DFT results

Within r2SCAN (on a learned potential's structures, which DFT didn't relax again where its forces were small, with any size correction from that potential's own relaxations), Ho2Ge2O7 in Fd-3m (remark: here with no correction for the supercell's size) is found to have an Em (H_i, lowest-barrier path) of 0.712 eV.
Ba2MoO3F4 in Cc, #9 was studied in r2SCAN (on a learned potential's structures, which DFT didn't relax again where its forces were small, with any size correction from that potential's own relaxations), where its Em (H_i, lowest-barrier path) equals 0.177 eV.
Within r2SCAN (on a learned potential's structures, which DFT didn't relax again where its forces were small, with any size correction from that potential's own relaxations), NaHoGeO4 in Pnma is found to have an Em (H_i, lowest-barrier path) of 0.376 eV.
TbTiO3Cl in C2/m was studied in r2SCAN (on a learned potential's structures, which DFT didn't relax again where its forces were small, with any size correction from that potential's own relaxations), where its Em (H_i, lowest-barrier path) equals 0.665 eV.